DFT results

Q: What does r2SCAN+rVV10 give for RhGeTe (P2₁/c)?
A: The ρ is 8.44 g cm⁻³, the decomposition energy ΔEd (compound minus competing phases) is -56 meV per atom and the cohesive energy is 4.66 eV atom⁻¹.

Task: estimate the HSE06 result for Y₁₁W₁₂SiO₄₈ (P1).
Answer: ρ 7.08 g cm⁻³ and decomposition energy ΔEd (compound minus competing phases) 172 meV per atom

Task: estimate the r2SCAN+rVV10 result for AlGeO₂(AsO₄) (P1).
Answer: ΔHf -2.03 eV atom⁻¹

Q: What does r2SCAN+rVV10 give for Co₄GaGeAs₂ (Pm)?
A: The total magnetic moment per atom is 0.00 μB/atom.

Q: What does r2SCAN give for Hf3O4(CO4) (I-42m)?
A: The total magnetic moment per atom is 0.00 μB/atom.

Q: What does r2SCAN give for K₄CuCl₅ (P2/c)?
A: The total magnetic moment per atom is 0.00 μB/atom.

Q: What does HSEsol give for GaAsO4 (I-4)?
A: The calculated Eg (direct) is 6.09 eV, the calculated Eg^SOC is 5.80 eV, the ρ is 3.53 g cm⁻³ and the decomposition energy ΔEd (compound minus competing phases) is 6 meV per atom.
Experiment gives GaAsO4 (hexagonal, P3121) a density of 4.2 g/cm³.

Task: estimate the r2SCAN+rVV10 result for Bi₈W₇Se₈S₁₈ (P3) (spin-unpolarized).
Answer: volume per atom 24.2 Å³/atom

Q: What does a hydrogen-like model (on r2SCAN's band mass) give for Au at an interstitial site in Zn₄Ga₃Al₅O₁₆ (P2) (remark: a hydrogen-like estimate)?
A: The donor level below the CBM is 0.05 eV.

Task: estimate the r2SCAN result for IrCu (R3̄m).
Answer: volume per atom 13.1 Å³/atom

Q: What does r2SCAN give for InAl₃N₄ (P4̄3m)?
A: The volume per atom is 11.6 Å³/atom.

Q: What does r2SCAN+rVV10 give for Cs2Sc5MgIr8Ge2 (I4/mmm)?
A: The volume per atom is 19.8 Å³/atom.

Q: What does r2SCAN give for RbInSe2 (C2/c)?
A: The calculated energy band gap is 2.10 eV.

Task: estimate the RPBE result for a NaNi₃₄Zn₂₃GaGe₅(001) slab (Cmmm) (remark: on the NaNi4Zn2Ge side of (001), C next to Na and Ni, O to Na, Ni and Zn).
Answer: RPBE dissociative adsorption energy of CO₂ (adjacent fragments) -0.52 eV

Task: estimate the HSE06 result for Tl₃VO₄ (I4̄3m).
Answer: calculated Eg (direct) 3.58 eV and calculated Eg^SOC 2.76 eV

Task: estimate the band alignment (HSE06, as a correction to r2SCAN+rVV10) result for the (100) surface of Sr2BiTaO6 (P21/c) (against: Si) (remark: about 0.6 eV more on a face of like energy).
Answer: HSE06 electron injection barrier from silicon at the most stable face 3.03 eV